Formula, Case, Method, Remark, Result
α-cristobalite SiO2(101) terminated by 4.9 non-geminal single silanol groups per nm², "reaction Hf-O-H* + SiCl4 → Hf-O-SiCl3* + HCl (next cycle's ligand exchange; following O-H* + HfCl4 → O-HfCl3* + HCl and then O-HfCl3* + H2O → O-HfCl2(OH)* + HCl and then O-HfCl2(OH)* + H2O → O-HfCl(OH)2* + HCl and then O-HfCl(OH)2* + H2O → O-Hf(OH)3* + HCl; the grafted Hf is bonded to one O and one OH of the surface), surface supercell of 1.63 nm²", transition-state theory on ωB97M-V//r2SCAN+rVV10, r2SCAN+rVV10 missed its lab check on barriers; this method's largest rise lies between other states, "log₁₀ of the rate of crossing the barrier from the gas, per free site, in s⁻¹, at p = 1 Torr and T = 100 °C 3.0; log₁₀ of the rate of crossing the barrier from the gas, per free site, in s⁻¹, at p = 1 Torr and T = 200 °C 2.5; log₁₀ of the rate of crossing the barrier from the gas, per free site, in s⁻¹, at p = 1 Torr and T = 300 °C 2.2; log₁₀ of the rate of crossing the barrier from the gas, per free site, in s⁻¹, at p = 1 Torr and T = 400 °C 2.1"
AlN (aluminium nitride), "lithium-on-aluminum substitution, spin magnetic moments of 2 and 1 μB in charge states 0 and -1, respectively", HISS, "such barriers missed their lab check, and real ones can be far lower", Marcus barrier for hole capture in charge state -1 0.09 eV
pristine copper (111) substrate, "F atom (in F5Mo; bonded to Mo) of the adsorbed product of the step MoF6 → MoF5* + F*, coverage 1.14 × 10¹⁴ cm⁻²", r2SCAN+rVV10, may be in another magnetic state; the product may have lower forms, bond length d(F-Mo) 1.85 Å; height z (z = 0 at the top heavy atom of the adsorbate-free surface) 3.9 Å
an O vacancy with added H near the interface of HfO2/SiO2 on Si(001), "0.1 Å into the amorphous SiO2 from interface 1, the upper (001) face of Si against SiO2", HISS, one site in one model; not checked against measurements, "E_b(H) at constant q = 0 (vs. free H atom, E_b > 0 means bound) 1.33 eV; E_b(H) at constant q = -1 (vs. free H atom, E_b > 0 means bound) 3.72 eV; binding energy E_b with respect to a free H atom (E_F at the Si VBM, E_b > 0 if bound) 2.36 eV; binding energy relative to an isolated H atom with the Fermi level at Si midgap (positive = bound) 1.66 eV; BE relative to gas-phase atomic H (E_C − E_F = 0 in Si, positive = favorable binding) 1.64 eV"